Computed values

When Ag₄BrCl₃ (No. 215) is calculated with r²SCAN+D3(BJ), the average ε∞ is 3.695, the static refractive index n(0) averaged over directions is 1.922 and the linear birefringence (e-ray index minus o-ray index) is 0.000.